Compound, System, Theory, Shortest Ti–O bond [Å], Largest bond length d(Ti–O) [Å]
"chlorinated rutile TiO2(110), with 2.6 terminal Cl and 2.6 bridging Cl per nm²", surface Ti atom (bonded to 5 O; 2.7 Å below the surface's top heavy atom; one of 3 alike), r2SCAN+rVV10, 1.77, 1.95